{"compound": "ordered AlP0.5As0.5", "space_group": "P3m1", "system": "+1.2% biaxial strain in the (0001) plane", "method": "HSE06", "volume per atom [Å3/atom]": 22.0}